{"compound": "TiPd3Pt4(001)", "space_group": "I4/mmm", "method": "r2SCAN", "surface energy [J/m²]": 1.8}
{"compound": "rock-salt PbTe", "space_group": "Fm-3m", "method": "r²SCAN's bands fitted to HSE06's (with spin-orbit coupling)", "band gap of the bands used, in HSE06 with spin-orbit coupling [eV]": 0.20}
{"compound": "Mg2AlTi9N12", "space_group": "P2/m", "method": "r²SCAN, for the best-conducting or the mean polarisation", "remark": "above a zero of ε1 at 2.32 eV that is too damped to count", "energy of the lowest plasmon for the best-conducting or the mean polarisation [eV]": 19.83}
{"compound": "Lu5YN6", "space_group": "C2/m", "method": "r2SCAN", "shear modulus [GPa]": 150, "Young's modulus [GPa]": 353}
{"compound": "Dy9S8F11", "space_group": "C2/m", "method": "r²SCAN+rVV10", "shear modulus [GPa]": 65, "Young's modulus [GPa]": 165}
{"compound": "ZnAl2As2S", "space_group": "Cmc21", "system": "temperature: 300", "method": "Boltzmann equation in r²SCAN", "mean lattice thermal conductivity in r2SCAN at 300 K [W/(m K)]": 18.6, "lattice thermal conductivity in its worst direction at 300 K by the Boltzmann equation in r2SCAN [W/(m K)]": 17.79, "ratio of the best direction's lattice thermal conductivity to the worst's at 300 K by the Boltzmann equation in r2SCAN": 1.09, "mean width of the phonons, as a share of their frequency, at 300 K by the Boltzmann equation in r2SCAN [%]": 0.87, "share of the lattice thermal conductivity that is tunnelling between modes at 300 K by the Boltzmann equation in r2SCAN [%]": 0.76}
{"compound": "AgGaTeS", "space_group": "Pna21", "method": "r2SCAN", "energy of formation [eV per atom]": -0.5}
{"compound": "Rb2UWSb2O12", "space_group": "P2", "method": "r2SCAN", "net moment [μB per atom]": 0.0}
{"compound": "HfZr(11-22)", "space_group": "P-6m2", "method": "r2SCAN", "work function [eV]": 3.6}
{"compound": "ScNi4As2", "space_group": "P42/mnm", "method": "r2SCAN", "energy of formation [eV per atom]": -0.6}
{"compound": "Pd2Be(0001)", "space_group": "R-3m", "method": "r2SCAN", "work function [eV]": 4.7}
{"compound": "TiCo4Be3", "space_group": "P4/mmm", "method": "r2SCAN", "density [g/cm³]": 6.73, "energy above competing phases [meV/atom]": 12, "cohesive energy [eV/atom]": 4.62, "states at Fermi level [per eV per atom]": 0.38}
{"compound": "GaGeSe", "space_group": "P3m1", "method": "r²SCAN+D4", "calculated least direct gap [eV]": 0.74}
{"compound": "Pa2Fe3Co", "space_group": "R-3m", "method": "r2SCAN", "energy of formation [eV per atom]": -0.1}
{"compound": "KNbTe2", "space_group": "R3m", "method": "r²SCAN+rVV10", "density [g/cm³]": 5.77, "energy above competing phases [meV/atom]": 36, "cohesive energy [eV/atom]": 3.97}
{"compound": "Rb2Ag5Au5", "space_group": "Pmmm", "method": "r2SCAN", "volume [Å³ per atom]": 22}
{"compound": "NaTlO2", "space_group": "R-3m", "method": "r2SCAN", "energy of formation [eV per atom]": -1.2}
{"compound": "Ga2As2HBr", "space_group": "P3m1", "method": "HSE06+D3", "calculated least direct gap [eV]": 1.97, "calculated band gap with spin-orbit coupling [eV]": 1.84, "density [g/cm³]": 4.72, "energy above competing phases [meV/atom]": 36}
{"compound": "Mg6GeSb(115)", "space_group": "P4/nmm", "method": "r²SCAN+rVV10", "work function [eV]": 3.7}
{"compound": "HgZrHSCl", "space_group": "P3m1", "method": "r²SCAN+rVV10", "energy of formation [eV per atom]": -1.2}
{"compound": "Li2Zr7S9", "space_group": "P-3m1", "method": "r2SCAN", "volume [Å³ per atom]": 18}
{"compound": "TbNi2Al3", "space_group": "P6/mmm", "method": "phonons alone in r²SCAN, at 300 K", "mean free path of electrons at 300 K in r2SCAN [nm]": 14.4}
{"compound": "Nb5PS4", "space_group": "P-6m2", "system": "spin-orbit: if heavy", "method": "r2SCAN", "resistivity at 300 K of a square wire 8 nm wide in r2SCAN, with any correction for spin-orbit coupling [μΩ cm]": 25.6}
{"compound": "GdCuO2", "space_group": "R-3m", "method": "HSE06", "net moment [μB per atom]": 0.0}